{"compound": "BN", "space_group": "F-43m", "system": "Ni on B's site, charge -1, spin 1, about Cs symmetry, nucleus: B with 4 N at 1.51 to 1.59 Å, 2.59 Å from the atom with the most spin, mean of 2 alike", "method": "HSE06", "C_Q(¹¹B) [MHz]": -0.59, "EFG asymmetry parameter η": 0.38, "atomic spin population (Voronoi partitioning) [electrons]": 0.003, "integrated s spin density inside the atomic PAW sphere [electrons]": -0.001, "p-projected spin magnetization within the atom's PAW sphere [electrons]": -0.003}